At the HSE06 level, Ga on As's site next to N on As's site in zinc-blende GaAs (F-43m) (charge +1, spin 1/2, about C1 symmetry, nucleus: As with 4 Ga at 2.45 to 2.47 Å, 3.83 Å from the atom with the most spin) (remark: the isotropic part lacks core polarization; in a test radical the isotropic part was over 25% off the all-electron value) shows an arsenic-75 hyperfine tensor eigenvalue with the smallest absolute value of 9.70 MHz, a ⁷⁵As principal hyperfine coupling constant of intermediate magnitude of 13.3 MHz and a ⁷⁵As hyperfine principal component A$_{zz}$ (largest in magnitude) of 64.2 MHz.